Simulation summary

compound, symmetry, theory, largest atomic spin magnetic moment [μB]
Cs₂MnFeF₈, No. 14, r2SCAN, 4.260